Calculations on NaMoO3 (Pm-3m) (thickness: 50) with FDTD yield a visible light transmittance of 76.6 %, a transmitted fraction of incident solar power of 39.5 % and a visible-to-solar transmittance ratio of 1.94.